Task: estimate the DFT-r2SCAN result for OsGa3 (P42/mnm) (-2.4% biaxial strain in the (001) plane).
Answer: εzz (z normal to the (001) plane) 2.449 %

Q: What does DFT-HSE06 give for NaAgAl2S4 (I-4, #82) (-1% (001) biaxial strain)?
A: The εzz (z normal to the (001) plane) is 1.632 %.

Task: estimate the r2SCAN+D3(BJ) result for ZrTa3Si4Te4 (I4mm, #107) (+2.4% (001) biaxial strain).
Answer: εzz (z normal to the (001) plane) -1.911 %

Task: estimate the DFT-HSE06 result for stannite Cu2ZnGeS4 (-1.5% (001) biaxial strain).
Answer: εzz (z normal to the (001) plane) 1.759 %